Simulation summary

Calculations on NbPd₃Pt₅ (Imm2) with DFT-PBEsol yield an E_form of -0.39 eV per atom.
Calculations on Ru₃CuGa₄ (R3̄m) with SevenNet-l3i5 (machine-learned potential) yield an E_form of -0.25 eV per atom.
Calculations on Rb₂PbBr₄ (C2/m) with hybrid DFT (HSE06) (remark: doubtful: it relaxed to a cell whose proportions differ from the given one's by over 8%) yield an E_form of -1.56 eV per atom.
Calculations on Cu3AuSn6 (R-3m) with DFT (r2SCAN) yield an E_form of 0.03 eV per atom.
With hybrid DFT (HSE06), we obtain for Sc₆Sn₂As (P6̄2m) an E_form of -0.79 eV per atom.
With AM05, we obtain for Ag₂Se₃ (Immm) (remark: doubtful: it includes the strain energy of another functional's geometry) an E_form of 0.11 eV per atom.
Calculations on CaPt2ZnSi (P4/nmm) with PET-OMat-S (machine-learned potential) yield an E_form of -0.88 eV per atom.
Calculations on LiBaBiICl₅ (P1) with DFT (r2SCAN) yield an E_form of -1.83 eV per atom.
With DFT (r2SCAN), we obtain for Co₆HfZrTiSi₆ (Fmm2) an E_form of -0.67 eV per atom.
Calculations on VRuNiPt (Pmmm) with RPA@PBEsol (remark: doubtful: it includes the strain energy of another functional's geometry) yield an E_form of -0.33 eV per atom.
Calculations on CrAu₇ (P4/mmm) with PET-OMat-S (machine-learned potential) yield an E_form of 0.01 eV per atom.
Calculations on Ba₃Mg₂Cu₂Bi₄ (P3̄m1) with DFT-PBEsol (remark: doubtful: it includes the strain energy of another functional's geometry) yield an E_form of -0.59 eV per atom.
Calculations on La₄AgPdSn₈ (Cm) with PET-OMat-S (machine-learned potential) yield an E_form of -0.67 eV per atom.
With MACE-MPA-0 (machine-learned potential), we obtain for Al₄BNP₄ (R3m) an E_form of -0.46 eV per atom.
With DFT-PBEsol, we obtain for HfSiGe₂O₈ (P1̄) (P-1 order with 50% unlike pairs) an E_form of -2.35 eV per atom.
Calculations on W₂IrRh₃Al₂ (Cmcm) with AM05 (remark: doubtful: it includes the strain energy of another functional's geometry) yield an E_form of -0.62 eV per atom.
With WC, we obtain for Heusler MnPd₂Sb (remark: doubtful: it includes the strain energy of another functional's geometry) an E_form of -0.30 eV per atom.
With PET-MAD-S 1.6 (machine-learned potential), we obtain for PbGe₈C₇ (P3m1) (remark: doubtful: it includes the strain energy of another functional's geometry) an E_form of 0.87 eV per atom.
With r2SCAN+D3(BJ), we obtain for Ni₃GeSe₂ (P6₃/mmc) an E_form of -0.24 eV per atom.
Calculations on Hf₃Co₄Ge₄ (Immm) with DFT-PBEsol yield an E_form of -0.67 eV per atom.
With rev-vdW-DF2, we obtain for SrSnS₂ (Amm2) an E_form of -1.45 eV per atom.
Calculations on TiPt₂Se₃Te₃ (P3m1) with mBEEF (remark: doubtful: it includes the strain energy of another functional's geometry) yield an E_form of -0.58 eV per atom.
With DFT-PBEsol, we obtain for Co₄Pd (I4/mmm) an E_form of 0.06 eV per atom.
Calculations on TaIr (Pm3̄m) with DFT-PBEsol yield an E_form of -0.25 eV per atom.